When substitutional Zn on the Cu site in amorphous Cu₅₀Ta₅₀ (mean over sites) is calculated with RPBE on r²SCAN geometries (remark: not checked against measurements; a learned potential made the glass; only 2 sites gave a value; sites were chosen for an easy hop of the host's atom), the impurity–vacancy binding energy with a neighboring V_Cu (positive values mean attraction) is 0.07 eV and the activation barrier for a jump into an adjacent vacant Cu site is 0.46 eV.